First-principles data

- NH2 on fully dehydroxylated α-quartz SiO2(0001), closed by siloxane bridges, 0.70 intact molecules per nm²: RPBE-D3//r2SCAN+rVV10 (remark: not checked against measurements) adsorption energy (negative if bound) -0.17 eV
- OH on 1 ML H-capped Si(110) (one H atop each top Si), 0.80 intact molecules per nm²: r2SCAN+rVV10 (remark: not checked against measurements; a bond of the surface opens) adsorption energy (negative if bound) -2.22 eV